Simulation summary

crystal; system; functional; remark; reaction Gibbs energy ΔrG at 25 °C [kJ/mol]
H3PO4 + Sn(OH)3(OSiF3) = SiF3(OP(O)(OH)2) + Sn(OH)4 (aqueous, forward reaction); undissociated molecules at 1 mol/L in pure water, no explicit solvent; PBE0-D3(BJ)/SMD//B3LYP-D4; checked against only a few measurements; 24.7